First-principles data

[r2SCAN] Al6Ga3Zn2 (space group #166): mean Bader charge (Zn) = -0.43 e, mean Bader charge (Ga) = -0.43 e, mean Bader charge (Al) = 0.36 e
[r2SCAN] Co2HfSiB (space group #107): mean Bader charge (Hf) = 1.80 e, mean Bader charge (Co) = -0.49 e, mean Bader charge (Si) = 0.00 e, mean Bader charge (B) = -0.82 e
[r2SCAN] In12ScCa3 (space group #123): mean Bader charge (Ca) = 1.29 e, mean Bader charge (Sc) = 1.38 e, mean Bader charge (In) = -0.44 e
[r2SCAN+U] Bi2FePd3O8 (space group P-1): mean Bader charge (Bi) = 1.94 e, mean Bader charge (Fe) = 1.90 e, mean Bader charge (Pd) = 0.97 e, mean Bader charge (O) = -1.09 e
[r2SCAN+rVV10] CuN2H6Br (space group #15): mean Bader charge (Cu) = 0.54 e, mean Bader charge (N) = -1.19 e, mean Bader charge (H) = 0.43 e, mean Bader charge (Br) = -0.74 e
[r2SCAN+rVV10] PuH2I3 (space group #2): mean Bader charge (Pu) = 1.75 e, mean Bader charge (H) = -0.01 e, mean Bader charge (I) = -0.58 e
[r2SCAN+rVV10] LiXe3F12As (space group #4): mean Bader charge (Li) = 0.92 e, mean Bader charge (As) = 3.26 e, mean Bader charge (Xe) = 1.28 e, mean Bader charge (F) = -0.67 e
[r2SCAN] RuAlBiO6 (space group #102): mean Bader charge (Bi) = 2.52 e, mean Bader charge (Al) = 2.59 e, mean Bader charge (Ru) = 2.01 e, mean Bader charge (O) = -1.19 e
[r2SCAN] SrIr2In8 (space group Pbam): mean Bader charge (Sr) = 1.35 e, mean Bader charge (Ir) = -1.31 e, mean Bader charge (In) = 0.16 e
[r2SCAN] LaMgZn10 (space group Pmmm): mean Bader charge (La) = 1.39 e, mean Bader charge (Mg) = 1.54 e, mean Bader charge (Zn) = -0.29 e
[r2SCAN] GaPdRh2Sc4 (space group #166): mean Bader charge (Sc) = 1.56 e, mean Bader charge (Rh) = -1.81 e, mean Bader charge (Pd) = -1.50 e, mean Bader charge (Ga) = -1.13 e
[r2SCAN] SnGaMo4C2 (space group #187): mean Bader charge (Mo) = 0.87 e, mean Bader charge (Ga) = -0.30 e, mean Bader charge (Sn) = -0.23 e, mean Bader charge (C) = -1.49 e